We ran DFT-PBEsol on ordered Pt2Al1.5In1.5 (Cm) and found that its calculated Eg is 0.00 eV.